DFT results

r²SCAN+rVV10 run on CdGaAsO (space group P21/c) finished: mass density = 6.06 g/cm³, signed distance to the hull of all other phases (positive above) = 114 meV per atom, E_coh per atom = 3.49 eV atom⁻¹, DOS at the Fermi level = 0.14 per eV per atom